First-principles data

SCAN gives Ag2AlInW4O16 in P2, No. 3 (remark: doubtful: it includes the strain energy of another functional's geometry) an energy of mixing from AgInW2O8 and AgAlW2O8 in the P2/c structure of 13.73 meV/atom.